DFT results

Formula & Space group & Theory & Result & expt. \\
\hline
BaCr2Te2 & I4/mmm & r²SCAN+rVV10 & crystallographic density D_x 6.00 g cm⁻³; energy relative to the most stable decomposition products 183 meV/atom; atomization energy per atom 3.77 eV atom⁻¹ & - \\
tetragonal AgGaTe2 & I-42d, tetragonal & HSE06 with spin-orbit coupling & ΔE_g (smallest vertical gap minus band gap, HSE06 with SOC) 0.00 eV; HSE06 energy gap without minus with spin-orbit interaction 0.23 eV & - \\
tetragonal Sr3AlO4F & I4/mcm, tetragonal & DFT-HSE06 & computed smallest valence-to-conduction band separation at the same k-point 6.30 eV & - \\
FeSi-type OsSi & - & r²SCAN+rVV10 & shear modulus 90 GPa; E 239 GPa & - \\
rhombohedral In4V3ReO14 & R-3m, rhombohedral & r²SCAN+U & ΔE_f -2.05 eV atom⁻¹ & - \\
LaAuSi & I-4m2 & DFT-r2SCAN & crystallographic density D_x 8.59 g cm⁻³; atomization energy per atom 4.91 eV atom⁻¹; electronic DOS g(E_F) 0.549 per eV per atom & - \\
Ba2InTaO6 & Fm-3m & r²SCANh & computed smallest valence-to-conduction band separation at the same k-point 5.74 eV; crystallographic density D_x 7.78 g cm⁻³; energy relative to the most stable decomposition products -75 meV/atom & - \\
tetragonal Ir4Pd2P3 & I4/mmm, tetragonal & DFT-r2SCAN & crystallographic density D_x 13.60 g cm⁻³; energy relative to the most stable decomposition products 5 meV/atom; atomization energy per atom 5.71 eV atom⁻¹; electronic DOS g(E_F) 0.25 per eV per atom & - \\
BaCrSe2 & Cmcm & DFT-PBE & average volume per atom 28.7 Å3/atom & - \\
ScVNiAl & F-43m & DFT-PBE & highest magnetic moment on any atom 2.29 μB; μ_0M 0.57 T; unsigned degree of spin polarisation at E_F 64 %; E(lowest non-FM order) − E(FM) 76 meV per magnetic atom & - \\
orthorhombic ReBrCl3 & Immm, orthorhombic & r²SCAN+rVV10 & highest magnetic moment on any atom 0.99 μB; μ_0M 0.00 T; E(lowest non-FM order) − E(FM) -69 meV per magnetic atom & - \\
Ba3VSiO7 & P21 & r²SCAN+U & crystallographic density D_x 4.92 g cm⁻³; energy relative to the most stable decomposition products 63 meV/atom & - \\
rhombohedral ZnMn4S5 & R3m, rhombohedral & r²SCAN+rVV10 & highest magnetic moment on any atom 4.10 μB; μ_0M 0.00 T; E(lowest non-FM order) − E(FM) -204 meV per magnetic atom & - \\
monoclinic ScZrCoSi2 & C2/m, monoclinic & DFT-r2SCAN & average volume per atom 15.9 Å3/atom & - \\
monoclinic Na5VO4(SO4) & P2_1, monoclinic & DFT-r2SCAN & average volume per atom 14.8 Å3/atom & - \\
ThOS & P4/nmm & rev-vdW-DF2 & crystallographic density D_x 8.75 g cm⁻³; energy relative to the most stable decomposition products -112 meV/atom & density 8.78 g/cm³ (PbFCl type, X-ray density) \\